Simulation summary

[HSE06] NdAlO3 perovskite (space group R-3c) (remark: 4f levels left out): computed band gap = 5.74 eV
[r²SCAN+rVV10] orthorhombic KClO4: shear modulus = 12 GPa, Young's modulus = 30 GPa
[r2SCAN] CsGa7 (space group R-3m): computed band gap = 0.00 eV
[r²SCAN+U+rVV10] double perovskite Ba2NiMoO6: density = 6.72 g/cm³, energy above competing phases = -34 meV/atom
[HSE06] GaSbO4 (space group Cmmm): net moment = 0.00 μB per atom
[the study of doping limits (r²SCAN, against HSE06's band edges)] Li2Ga7 (space group R3m): p-type doping limit above the valence-band top = -0.30 eV, n-type doping limit below the conduction-band bottom = -0.01 eV
[r2SCAN] Co4Al5Si (space group C2/m): bulk modulus = 162 GPa
[r2SCAN] Ba24Zr5MoO36(210) surface (space group P-3): ionization potential = 1.37 eV